Simulation summary

Task: estimate the PBEsol result for KNaLi2Be4Sb3P (Cm).
Answer: transverse speed of sound in a polycrystal 2.520 km/s and elastic Debye temperature 310.4 K

Task: estimate the PBEsol result for Ir2Mg3 (P-3m1) (remark: without LO-TO splitting).
Answer: highest zone-center phonon 345 cm⁻¹

Task: estimate the r²SCAN result for Ca2MgSe3 (P-3m1) (on the lattice of Ca2MgS3).
Answer: calculated band gap 2.3 eV

Q: What does r²SCAN give for CuPt7Ge2 (Cm)?
A: The volume is 16 Å³ per atom.